At the HSE06 on r2SCAN geometries level, an O atom (bonded to 4 Ga; 3.10 Å from the defect) at interstitial H (charge -1; as H on metal; nearest metals Ga at 1.6 Å, Ga at 1.7 Å, Ga at 2.8 Å, Ga at 3.0 Å and Ga at 3.1 Å) in amorphous Ga-Zn oxide (Ga:Zn = 5:1) (remark: such values missed their lab check; a learned potential made the glass; usually not the lowest form at this charge) shows a ¹⁷O C_Q of -1.44 MHz.

According to rev-vdW-DF2, the reaction HCOOH* → COOH* + H* on Rh(111) precovered with 1.9 (MeCp) per nm² (1.57 nm² cell) (remark: this method missed its lab check on clean surfaces' barriers; any barrier to entering the layer is left out) has an energy of the activated complex relative to the reactant in the gas phase of -0.25 eV.

According to DFT (PBEsol), the band of the Mo-O stretch of O bonded to Mo (one mode per cell) at the reacting site after the step MoO2Cl2 → MoOCl2* + O* on Cu(111) with no preadsorbed species (0.9 nm² cell) (remark: not checked against measurements; the product may have lower forms) has a per-cell infrared absorption intensity for light polarized normal to the surface of 24 km/mol.

According to rev-vdW-DF2, In on Se's site in free-standing monolayer 1T-PtSe2 (remark: depends on the cell's size; not checked against measurements) has a q = 0 formation energy w.r.t. solid In and solid Se of 1.57 eV.

At the harmonic transition-state theory on RPBE//rev-vdW-DF2 level, the bond-breaking step HCHO* → CH2* + oxygen adatom on iridium (111) with a preadsorbed PF3 density of 2.9 nm⁻² (1.03 nm² cell) shows a log10 k_fwd (s⁻¹) at 200 °C of 2.2, a log10 k_fwd (s⁻¹) at 300 °C of 4.2 and a log10 k_fwd (s⁻¹) at 400 °C of 5.5.

At the LAK with a full core hole on r2SCAN geometries level, an O atom (neighbours Ga at 1.92 Å (which has 4 O), In at 2.11 Å (5 O), In at 2.14 Å (6 O), Ga at 2.23 Å (6 O)) in amorphous indium gallium oxide with an atomic In:Ga ratio of 1:2 (defect-free, quenched sample 2, 1 eV broadening, energy scale calibrated to ZnO's measured peak) (remark: not checked against measurements; a learned potential made the glass) shows an O K-edge XANES peak height (absolute cross section, peak 1 of 3) of 1.06 Mb, an O K-edge XAS intensity at the top of peak 2 of 3 (as a cross section) of 1.07 Mb and an O K-edge NEXAFS cross section at the 3rd of 3 maxima of 0.37 Mb.

According to rev-vdW-DF2//r2SCAN+rVV10, NO on H-terminated Si(110), all top-layer Si dangling bonds capped by H (coverage 0.80 per nm², intact) (remark: not checked against measurements; at best metastable, as a reacted form is lower in r2SCAN+rVV10) has an Ead (negative values indicate attraction to the surface) of -0.12 eV.

According to HSE06 hybrid DFT, an Ag_Zn-Si_Zn pair in zinc(II) oxide (in its lowest form at each charge) (remark: not checked against measurements) has a ΔV_rel (q = +1, EF = EV) of 6.0 Å3, a relaxation volume for q = +1, EF at the CBM of 8.6 Å3, a strain derivative of the defect formation energy, dE_f/dε, for biaxial tension in the (001) plane, q = +1, EF at the VBM of -82 meV/%, a minimum ∂E_form/∂ε over orientations, uniaxial tension along [100] with lateral relaxation, charge state +1, Fermi level at Ev of -41 meV/% and a formation energy change per unit tensile strain under [100] uniaxial stress, highest value over orientations, q = +1, EF at the valence band maximum of -13 meV/%.

At the harmonic transition-state theory on optB88-vdW//rev-vdW-DF2 level, the reaction (CH3)2NNH2* → CH3N(CH2)NH2* + H* on Ru(0001) precovered with 1.9 chd per nm² (1.59 nm² cell, chd: 1,3-cyclohexadiene) (remark: the same calculation in rev-vdW-DF2 missed its lab check on clean surfaces' barriers; any barrier to entering the layer is left out; may be too fast, as any rise to the separated fragments isn't counted) shows a base-10 logarithm of the reaction probability per incident gas molecule at 300 °C, if not blocked by the layer of 0.0.

At the optB88-vdW//rev-vdW-DF2 level, the reaction SiClI* → SiI* + Cl* on Si/Ti-terminated Ti5Si3(0001) (remark: the same calculation in rev-vdW-DF2 missed its lab check; the program warned about an electronic state; no saddle, and the path may rise further) shows an Ea along the proposed path (from the adsorbed reactant) of 0.22 eV.

At the r2SCAN+rVV10 level, SiH2Cl2 adsorbed on AlN(10-10), with one F on each top Al and one H on each top N (coverage 1.08 per nm², intact) (remark: at best metastable, as a reacted form is lower in r2SCAN+rVV10) shows a distortion energy of the surface on adsorption of 0.01 eV, a deformation energy of the adsorbate of 0.01 eV, an adsorbate-surface interaction energy relative to the deformed fragments of -0.52 eV, a nonlocal dispersion component of E_ads of -0.27 eV, a ΔZPE_ads of 0.02 eV and a maximum adsorbate vibrational wavenumber (harmonic approximation) of 2306 cm^-1.

According to r2SCAN meta-GGA, cleavage on the (0001) plane of SiC (P63mc) (wurtzite structure, cut between atomic planes 1.90 Å apart, with Si outermost on one side and C on the other) (remark: not checked against measurements; may depend on the slab's thickness) has a relaxed work of separation W_sep in the 1×1 surface cell (both surfaces combined) of 7.08 J/m2, a sum of the unrelaxed surface energies of the two cleavage faces (γ1 + γ2) of 7.58 J/m2 and an unrelaxed work of separation per bond broken of 3.87 eV.

At the HISS level, Cd on Ti's site in tetragonal SrTiO3 (I4/mcm) (net spin 1 μB at charge -1 and 0 μB at charge -2) (remark: one charge is never the lowest (negative U); depends on the cell's size; the host itself traps this carrier about as well; may include a distortion of the host itself; this method missed its lab check) shows a (-2/-1) charge transition level above the VBM of 0.80 eV and a (-2/-1) charge transition level below the CBM of 3.26 eV.

At the rev-vdW-DF2 level, an ordered monolayer of the carboxylic acid C12H24O3 (R-COOH → RCOO* + ½ H2, R = 11-hydroxyundecyl) on bare (110)-oriented tantalum surface (4.35 molecules per nm², 1 per cell) (remark: this kind of calculation missed its lab check; such tilts were far too large; a carboxylate has bent over, and binds through its carbon too) shows a tail-group tilt (from surface normal) of 38 °.

At the r2SCAN+rVV10 on rescaled r2SCAN geometries level, F trapped at a vacancy in Re (P63/mmc) (F next to 3 Re, including the vacancy's formation, F taken from HF with release of H2) (remark: not checked against measurements) shows an E_sol (no ZPE) of 4.33 eV and a solution energy including r2SCAN zero-point energy of 4.27 eV.

At the DFT (PBEsol) level, the band of the Si-H stretch of SiH3 bonded to O (the 2nd highest in wavenumber of 3 such; one mode per cell) at the reacting site before the step O-SiH3* + H2O → O-SiH2(OH)* + H2 (earlier: SiH3(NiPr2) binds at O-H and loses NiPr2 as HNiPr2) on a-InGaZnO4 terminated by OH at an areal density of 6.9 nm⁻² (1.2 nm² cell) (remark: not checked against measurements; one small patch, and a learned potential made the glass) shows a per-cell infrared absorption intensity for light polarized normal to the surface of 20 km/mol.